trigonal HfAl<sub>2</sub>S<sub>4</sub> (space group P3m1)
functional: r²SCAN+rVV10
magnetic moment per atom: 0.00 Bohr magnetons per atom

Ga2TaNb3O12 (space group Cmm2)
functional: r2SCAN
magnetic moment per atom: 0.00 Bohr magnetons per atom

monoclinic ZnSi<sub>2</sub>PN<sub>5</sub> (space group Cm)
functional: r2SCAN
magnetic moment per atom: 0.00 Bohr magnetons per atom

orthorhombic In<sub>3</sub>MgLiP<sub>4</sub> (space group I222)
functional: r²SCAN+rVV10
magnetic moment per atom: 0.00 Bohr magnetons per atom

hexagonal Al<sub>3</sub>AuMg<sub>6</sub> (space group P6<sub>3</sub>mc)
functional: PBEsol
magnetic moment per atom: 0.00 Bohr magnetons per atom

monoclinic TaZnCaN<sub>3</sub> (space group Cc)
functional: r2SCAN
magnetic moment per atom: 0.00 Bohr magnetons per atom

SmHgW2O8 (space group P21/c)
functional: r²SCAN+rVV10
remark: 4f moments left out
magnetic moment per atom: 0.00 Bohr magnetons per atom

hexagonal Os<sub>3</sub>RuB<sub>4</sub> (space group P-6m2)
functional: HSE06
magnetic moment per atom: 0.00 Bohr magnetons per atom

tetragonal aluminum nitride (AlN) (space group P4<sub>2</sub>/mnm)
functional: HSE06
magnetic moment per atom: 0.00 Bohr magnetons per atom

monoclinic AlSi<sub>2</sub>ON<sub>3</sub> (space group P2<sub>1</sub>/m)
functional: PBEsol
magnetic moment per atom: 0.00 Bohr magnetons per atom

orthorhombic Ti<sub>2</sub>CaO<sub>4</sub> (space group Cmcm)
functional: r²SCAN+U
magnetic moment per atom: 0.00 Bohr magnetons per atom

monoclinic Ti<sub>4</sub>Ca<sub>3</sub>N<sub>7</sub> (space group C2/m)
functional: r2SCAN
magnetic moment per atom: 0.00 Bohr magnetons per atom